DFT results

When the gas-phase ion-pair formation e⁻ + SiCpMe2 → SiCpMe⁺ + CH3⁻ + e⁻ is calculated with ωB97M-V//ωB97X-D3(BJ) (remark: not checked against measurements), the 0 K thermochemical threshold energy is 9.08 eV.
When a Zn atom (bonded to 4 O; 3.48 Å from the defect) at an O vacancy holding one H (charge -1; as H on metal; the missing O was bonded to 1 In and 3 Zn; nearest metals Zn at 1.7 Å, Zn at 1.9 Å, Zn at 2.6 Å, In at 3.1 Å and Ga at 3.3 Å) in amorphous InGaZnO4 (a-InGaZnO4) is calculated with LAK on r2SCAN geometries (remark: such values missed their lab check; a learned potential made the glass; metals trap two of the electrons, and in HSE06 such forms are almost never as stable as charge +1), the nuclear quadrupole coupling constant C_Q of ⁶⁷Zn is 20.4 MHz.
We ran LAK on r2SCAN geometries on a Ga atom (bonded to 4 O; 2.77 Å from the defect) at an O vacancy holding one H (charge -1; as H on metal; the missing O was bonded to 3 In and 1 Ga; nearest metals In at 1.7 Å, Ga at 2.2 Å, In at 2.2 Å, Ga at 2.5 Å and Ga at 3.5 Å) in amorphous In-Ga oxide (In:Ga = 2:1) (remark: such values missed their lab check; a learned potential made the glass; metals trap two of the electrons, and in HSE06 such forms are almost never as stable as charge +1; the sign means little, as η is near 1) and found that its NQCC C_Q for Ga-71 is -14.7 MHz.
We ran DD-PBE0 on HSE06 geometries on an oxygen–zirconium divacancy in ordered Hf0.5Zr0.5O2 (Pc) (polar orthorhombic phase, Hf and Zr in alternate (001) planes, charge -3, spin 1/2, on the O site with 1 Hf and 2 Zr at a mean 2.11 Å, about C1 symmetry, nucleus: Hf with 7 O at 2.04 to 2.25 Å, 6.07 Å from the atom with the most spin) (remark: the isotropic part lacks core polarization) and found that its isotropic hyperfine coupling constant of ¹⁷⁷Hf is 9.90 MHz and its ¹⁷⁷Hf dipolar HFC A_dip (A∥ = A_iso + 2A_dip) is 0.26 MHz.
We ran DD-RSH-CAM on an interstitial Zn atom in germanium-I and found that its dNN(Zn–Ge) at q = +2 is 2.56 Å, its dNN(Zn–Ge) at q = +1 is 2.54 Å and its dNN(Zn–Ge) at q = 0 is 2.55 Å.
We ran transition-state theory on r2SCAN+rVV10 on the reaction Si-O + H2O → Si-OH + H-O of one molecule with one Si-O bond in reduced-density amorphous SiO2 (for one representative 1.63 Å Si–O bond, attacked Si coordinated by 4 O, leaving O by 2 Si, Si–O–Si angle 127°) (remark: not checked against measurements; the glass is a bond-switching model; no tunnelling or back reaction) and found that its log10 of the pre-exponential factor in s⁻¹ at 900 °C, including the zero-point contribution is 10.4.
We ran transition-state theory on rev-vdW-DF2//r2SCAN+rVV10 on the reaction O-H* + Mo(NtBu)2(NMe2)2 → O-Mo(NtBu)2(NMe2)* + HNMe2 (Mo(NtBu)2(NMe2)2 = bis(tert-butylimido)bis(dimethylamido)molybdenum) at a full inhibitor layer of (dimethylamino)trimethylsilane (bound by SiMe3(NMe2) + H* → SiC3H9* + C2H7N; 2.7 per nm²), less one molecule per cell, on amorphous Al2O3 with 7.2 OH per nm² (1.11 nm² cell, gas at 10 Pa) (remark: not checked against measurements; a surface atom is drawn up, over an unknown barrier; crowded by its periodic images; from a constrained structure, not a true saddle; one patch of a glass that a learned potential made; the slab has a lower form; the true top may be higher; with estimated vibrations) and found that its log10 of the net rate per site in s⁻¹ at 150 °C, ignoring competing reactions is -6.6, its log10 of the net rate per site in s⁻¹ at 250 °C, ignoring competing reactions is -6.5 and its log10 of the net rate per site in s⁻¹ at 350 °C, ignoring competing reactions is -6.3.
When a free pair of neutral calcium and tantalum atoms (lowest state identified, atoms colliding head-on, vs. initial relative kinetic energy) is calculated with scalar-relativistic PBE0 (remark: not checked against measurements; lacks spin-orbit coupling, which matters here), the distance of closest approach r0 at E = 1 eV is 2.093 Å, the distance of closest approach r0 at E = 3 eV is 1.884 Å, the distance of closest approach r0 at E = 10 eV is 1.616 Å, the distance of closest approach r0 at E = 30 eV is 1.363 Å and the distance of closest approach r0 at E = 100 eV is 1.078 Å.